Calculated properties

With r2SCAN, we obtain for TaVO5 (Pmc21) (at the lattice parameters of TaNbO5) a mean distance to the nearest neighbour of 1.781 Å and a mean distance from the V site to its 5 nearest neighbours of 1.847 Å.
Calculations on C2H5O3Re (P21/c) with LDA yield a calculated band gap of 3.63 eV.
Calculations on ScB3N4 (Cm) with GFN1-xTB (tight binding) (remark: doubtful: the gap is so narrow that the bands may be inverted) yield a hole mass (harmonic mean over directions) of 7.256 m_e.
Calculations on NbCo6Ti5 (Cmmm) with r²SCAN+rVV10 yield a volume of 13.4 Å³/atom.